Calculated properties

compound & symmetry & case & functional & result \\
\hline
Mg2GeO4 & Pnma & electrons & r2SCAN with spin–orbit coupling & Seebeck coefficient S at T = 600 K and doping concentration 1e+18 cm⁻³ -466 uV/K; Seebeck coefficient S at T = 600 K and doping concentration 1e+19 cm⁻³ -272 uV/K; Seebeck coefficient S at T = 600 K and doping concentration 1e+20 cm⁻³ -107 uV/K \\
Ga2MgBa2As4 & C2/m, no. 12 & - & r2SCAN+rVV10 & one-dimensional rms displacement of Ba atoms at 0 K 0.042 Å; one-dimensional rms displacement of Mg atoms at 0 K 0.071 Å; one-dimensional rms displacement of Ga atoms at 0 K 0.045 Å; one-dimensional rms displacement of As atoms at 0 K 0.044 Å \\